Computed values

Q: What does r²SCAN on HSE06 geometries give for the (F_{C} + C_{Si}) complex in 4H-silicon carbide (4H polytype, charge +2, spin 1/2, on the hexagonal site of Si and the quasi-cubic site of C, about Cs symmetry, nucleus: C with 4 Si at 1.88 to 1.89 Å, 4.42 Å from the atom with the most spin, mean of 2 alike)?
A: The Voronoi atomic spin population ρ is 0.017 electrons.

Q: What does PBEsol on HSE06 geometries give for the (H_{i} + Mg_{Hf}) complex in ferroelectric orthorhombic hafnia (charge 0, spin 1/2, about C1 symmetry, nucleus: Hf with 7 O at 2.02 to 2.27 Å, 2.27 Å from the atom with the most spin) (remark: this charge is never the stable one; the electron may be partly the host's own)?
A: The Voronoi atomic spin population ρ is -0.009 electrons.